Calculated properties

r2SCAN+rVV10 run on Mn1 Se1 Te4 Zn4 (I-4) finished: modulus of the Mn atomic spin moment with SO coupling = 4.34 Bohr magnetons